Calculated properties

an isolated pair of neutral Pd and Sn atoms, lowest electronic state found, classical scattering by the repulsive part of the potential, by centre-of-mass energy by scalar-relativistic r²SCAN (remark: not checked against measurements) -> transport cross-section σtr at E = 100 eV 5.31 Å², transport cross-section σtr at E = 300 eV 3.47 Å², transport cross-section σtr at E = 1000 eV 1.94 Å², transport cross-section σtr at E = 3000 eV 1.06 Å²
wurtzite ZnO in P63mc, Cu on Zn's site next to F on O's site, charge +1, Cs symmetry by HSE06 at r²SCAN's lattice -> mean separation of the defect's fluorine atom from 3 neighbouring zinc atoms 2.103 angstrom
adsorbate-free Si(100) with buckled Si-Si dimers in a p(2×2) arrangement, F atom (in F3S; bonded to S; F-S 1.75 Å; one of 2 alike) of reacted SF6 (split into F3S (on Si) and 3 × F (on Si)), areal coverage of 0.85 per square nanometer by HSE06 ΔSCF on r²SCAN+rVV10 geometries (remark: not checked against measurements; other products may be lower) -> ΔEB(F 1s) relative to S-bonded F in SF₆ gas -5.72 eV
gas-phase dissociative electron attachment e⁻ + SnMe3(NC4H8) → SnMe3 + NC4H8⁻, ligand: pyrrolidino by PBE0-D3(BJ)//ωB97X-D3(BJ) (remark: not checked against measurements) -> minimum energy thermochemically required for the reaction at 0 K 2.12 eV
antiperovskite Y₃SnC, r2SCAN-relaxed structure by hybrid DFT (HSE06) -> ρλ at constant λ 22.0 ×10⁻¹⁶ Ω m²
gas-phase reaction SiCl4(NCMe) → SiCl4 + MeCN, NCMe: acetonitrile by r²SCAN-D4//PBE0-D3(BJ) (remark: not checked against measurements; a ligand is only loosely held) -> bond dissociation enthalpy, ΔH_298 6.3 kJ/mol
β-Si3N4(0001) with 6.0 NH2 and 6.0 NH per nm², reaction N-H* + N-Si(SiCl3)Cl2* → (N)2Si(SiCl3)Cl* + HCl (later ligand exchange; following N-H* + Si2Cl6 → N-Si(SiCl3)Cl2* + HCl; the grafted Si is bonded to one NH of the surface; SiCl3 = trichlorosilyl), 1.50 nm² cell by transition-state theory on ωB97M-V//r²SCAN+rVV10 (remark: r2SCAN+rVV10 missed its lab check on barriers; may be largely strain; the products lie above the transition state; the saddle may be that of another motion) -> log₁₀ of the first-order rate constant for barrier crossing at 100 °C, in s⁻¹ -5.4, log₁₀ of the first-order rate constant for barrier crossing at 200 °C, in s⁻¹ -1.2, log₁₀ of the first-order rate constant for barrier crossing at 300 °C, in s⁻¹ 1.5, log₁₀ of the first-order rate constant for barrier crossing at 400 °C, in s⁻¹ 3.4
amorphous oxide with a metal composition of In:Ga:Zn = 5:1:3, O atom (bonded to 2 In and 1 Zn; 3.32 Å from the defect) at an O vacancy (charge +2; the missing O was bonded to 1 Ga and 2 Zn; nearest metals Zn at 2.4 Å, Ga at 2.5 Å, Zn at 2.7 Å, Zn at 3.0 Å and Zn at 3.4 Å) by DFT (r2SCAN) (remark: not checked against measurements; a learned potential made the glass; includes a lasting rearrangement of the glass; without the cell's charged background, about 0.2 eV higher per unit of positive charge; with the core hole its sign may differ) -> initial-state ΔBE(O 1s) vs. the O mean in the defect-free film -0.26 eV, initial-state oxygen 1s core-electron binding energy minus that of the same atom without the defect 0.03 eV
pair of neutral C and Na atoms in vacuum, lowest state found, E(AB) − E(A) − E(B) by scalar-relativistic CCSD(T) (remark: not checked against measurements) -> interaction energy at a separation of 0.7 Å 66.35 eV, interaction energy at a separation of 0.8 Å 41.76 eV, interaction energy at a separation of 0.9 Å 27.50 eV, interaction energy at a separation of 1 Å 18.94 eV, interaction energy at a separation of 1.1 Å 13.40 eV, interaction energy at a separation of 1.2 Å 9.522 eV
gaseous RhOF⁻, anion of: fluorooxorhodium by ωB97M-V//ωB97X-D3(BJ) -> ground state multiplicity M 4
the gas-phase dissociative electron attachment e⁻ + Pb(OH)3 → Pb(OH)2⁻ + OH by CCSD(T)//ωB97X-D3(BJ) (remark: not checked against measurements) -> minimum energy thermochemically required for the reaction at 0 K 0.12 eV
clean (101̄0) surface of AlN, reaction Ga (adatom) + Al (top layer) → Ga (top layer) + Al (adatom) (an adatom's exchange into the top layer), surface supercell of 1.23 nm² by ωB97M-V//r²SCAN+rVV10 (remark: not checked against measurements) -> energy barrier 2.72 eV, reverse barrier 0.84 eV
free-standing slab model of the anatase (I41/amd) TiO₂ (001) surface containing 6 cation layers, (2×2) surface cell of 57 Å², 1 NH₃ adsorbed per side by one-shot HSE06 on r²SCAN+rVV10 orbitals and geometries (remark: not checked against measurements; these methods wrongly put other TiO2 phases below rutile) -> excess energy over bulk rutile (space group P42/mnm) and isolated NH₃ at 0 K 137.3 meV per cation, bulk energy of the corresponding polymorph with respect to rutile (P42/mnm) -90.5 meV per cation
Mo(cyclo[CCHCHCHCHCH]) adsorbed on Si-terminated Mo5Si3(110) by rev-vdW-DF2 (remark: this method missed its lab check) -> formation energy w.r.t. Mo(s) + CH₄(g) + H₂(g) 6.22 eV
amorphous oxide with a metal composition of In:Ga:Zn = 1:1:2, O atom (bonded to 2 Ga and 1 Zn; 3.11 Å from the defect) at an O vacancy (charge 0; the missing O was bonded to 1 In and 2 Ga; nearest metals Ga at 1.5 Å, Ga at 1.6 Å, In at 2.3 Å, Zn at 3.1 Å and Ga at 3.4 Å) by DFT (r2SCAN) (remark: such values missed their lab check; a learned potential made the glass) -> C_Q (e²qQ/h) of ¹⁷O 3.80 MHz, electric field gradient asymmetry parameter 0.74
aqueous cleavage of the Si-O bond of Si(OH)2-O in the ring Si(OH)2O(Si(OH)2O)2 (a cluster model of strained SiO2) by HF2⁻, 1 M etchant, 3 more waters treated explicitly, associative channel by B3LYP-D4/C-PCM (remark: this method missed its lab check) -> ΔG at 25 °C from the lower to the upper of the two points defining the ωB97M-V barrier 58.0 kJ/mol